Crystal  Method  Remark  Minimum Ti-Ti internuclear distance [Å]
(11-26) symmetric tilt grain boundary about the [1-100] axis in hcp Ti  r2SCAN meta-GGA  a lower structure may exist  2.58